| formula | case | functional | remark | area percentage of (110) facets [%] | area percentage of (001) facets [%] | area percentage of (100) facets [%] |
|---|---|---|---|---|---|---|
| Wulff shape of α-PbO2-type (Pbcn) GeO2 | with water at a chemical potential of -1.0 eV from a free molecule's energy at 0 K, built from the faces (001), (100), (110) | r2SCAN+rVV10 | not checked against measurements | 76 | 24 | 0.0 |